Calculated properties

Mg3CoO4 [Cmmm] by DFT (PBEsol) -> net moment 0.38 μB/atom
NaRhF6 [R-3] by DFT (PBEsol) -> net moment 0.25 μB/atom
VFe2Ni3 [P4/mmm] by v2-sregTM -> net moment 1.08 μB/atom
Ba2RuZnO6 [I4/mmm], lattice parameters set to Sr2RuZnO6 values by DFT (PBEsol) -> net moment 0.19 μB/atom
FeBi2F8 [C2/m], +1.5% biaxial strain in the (001) plane, other dimensions held by r²SCAN+rVV10 -> net moment 0.36 μB/atom
Fe6Ga2N [P4/mmm] by DFT (PBEsol) -> net moment 1.01 μB/atom
TaMnRhPt [Pmmm], spins 120° spiral by DFT-LDA -> net moment 0.00 μB/atom
Co5Al4Ge [P4/mmm] by HISS -> net moment 0.37 μB/atom